{"compound": "AlH2(N(CH3)3) adsorbed on Mo(110)", "method": "rev-vdW-DF2", "remark": "some starts fell apart, so it may be short-lived", "net Bader charge on the adsorbate [e]": 0.18, "work function change on adsorption (one adsorbate per 1.12 nm²) [eV]": -1.92, "highest harmonic wavenumber of the adsorbate [cm-1]": 3043}
{"compound": "RuOF on the (0001) surface of ruthenium precovered with 7.9 oxygen atoms per nm²", "system": "1.02 nm² cell", "method": "rev-vdW-DF2", "net Bader charge on the adsorbate [e]": -0.35, "work function change on adsorption [eV]": 0.27, "highest harmonic wavenumber of the adsorbate [cm-1]": 682}
{"compound": "SiMe2(NMe2)2 adsorbed on α-cristobalite SiO2(101) with 2.4 OSiMe3 and 2.4 OH per nm²", "system": "coverage 0.61 per nm², intact", "method": "r²SCAN+rVV10", "remark": "one of several forms of this termination", "net Bader charge on the adsorbate [e]": 0.07, "vacuum level shift on adsorption [eV]": -0.19}
{"compound": "Ir(CH2CCH2)(CO)3_ads on iridium (211)", "method": "rev-vdW-DF2", "remark": "some starts fell apart, so it may be short-lived", "net Bader charge on the adsorbate [e]": -0.35, "work function change on adsorption (one adsorbate per 1.82 nm²) [eV]": -0.06, "highest harmonic wavenumber of the adsorbate [cm-1]": 3098}